PBE predicts that chalcopyrite CuGaS2 (space group I-42d) has a lattice parameter along the a axis of 5.373 Å, a c-axis length of 10.63 Å, a ρ of 4.270 g/cm³, an average distance from each atom to its closest neighbor of 2.316 Å and a minimum distance from Cu to any other atom of 2.314 Å. In experiments on it, a = 5.35 Å (chalcopyrite, 300 K) and the density is 4.35 g/cm³ (chalcopyrite).

PBEsol gives K₂NaBiF₆ (space group P4/mmm) (at 6 GPa) a lattice parameter along the a axis of 4.365 Å, a c-axis length of 8.669 Å, a ρ of 4.264 g/cm³, an average distance from each atom to its closest neighbor of 2.272 Å, a shortest Na nearest-neighbour distance of 2.167 Å and a longest Na bond length in the first coordination shell of 2.183 Å.

PBEsol gives ordered SnGe₁.₅Si₀.₅N₄ (space group C2/m) a lattice parameter along the a axis of 10.30 Å, a lattice parameter b of 5.999 Å, a c-axis length of 5.956 Å, a ρ of 6.571 g/cm³, an average distance from each atom to its closest neighbor of 1.946 Å and an angle β between the conventional lattice vectors a and c of 125.1 deg.

PBEsol predicts that a 2D sheet of ordered MoSe₀.₅S₁.₅ (uniaxial strain of -1.2% parallel to the shortest primitive vector) has a lattice parameter along the a axis of 3.133 Å, a lattice parameter b of 5.502 Å, an average distance from each atom to its closest neighbor of 2.406 Å, a height difference Δz between the highest and lowest atoms of 3.282 Å, a shortest Mo nearest-neighbour distance of 2.383 Å and a longest Mo bond length in the first coordination shell of 2.520 Å.